Computed values

Task: estimate the hybrid DFT (HSE06) result for monoclinic Co2Ge3O8 (100) (space group C2/m) (9.5 Å thin film).
Answer: largest local magnetic moment (spin contribution) 2.661 Bohr magnetons